Formula & System & Theory & Remark & Quadrupole coupling eQVzz/h of ³⁵Cl [MHz] \\
\hline
m-ZrO2 & (Cl_O + La_Zr) complex, charge +1, spin 1/2, on the O site with 3 Zr at a mean 2.09 Å, about C1 symmetry, nucleus: Cl with 2 O at 2.35 to 2.68 Å, 3 Zr at 2.49 to 2.97 Å and 1 La at 2.84 Å, part of the defect, 2.35 Å from the atom with the most spin & DD-PBE0 on HSE06 geometries & this charge is never the stable one; the sign means little, as η is near 1 & -21.0 \\